{"formula": "Si", "sg": "Fd-3m", "case": "Ru on Si's site at the perfect screw dislocation, Burgers vector 1/2⟨110⟩, line along ⟨110⟩, core structure: glide set, reconstructed with a double period, one defect per 15.4 Å of line", "xc": "HSE06 on r²SCAN geometries", "remark": "not checked against measurements", "most stable charge state (at the core, Fermi level at mid-gap) [e]": 0.00, "most stable charge state (in the bulk, Fermi level at mid-gap) [e]": 0.00, "transition level above the bulk valence band (0/-1, at the core) [eV]": 0.63, "transition level above the bulk valence band (-1/-2, at the core) [eV]": 0.71}
{"formula": "SiC", "sg": "F-43m", "case": "B on Si's site at the C core of the Lomer edge dislocation, Burgers vector 1/2⟨110⟩, line along ⟨110⟩, glide plane (001), core structure: 5/7 ring, one defect per 12.3 Å of line", "xc": "HSE06 on r²SCAN geometries", "remark": "not checked against measurements; the crystal between the cell's cores is strongly sheared", "most stable charge state (at the core, Fermi level at mid-gap) [e]": 0.00, "most stable charge state (in the bulk, Fermi level at mid-gap) [e]": -1, "transition level above the bulk valence band (+1/0, at the core) [eV]": 0.91, "transition level above the bulk valence band (0/-1, at the core) [eV]": 1.19, "transition level above the bulk valence band (0/-1, in the bulk) [eV]": 0.39}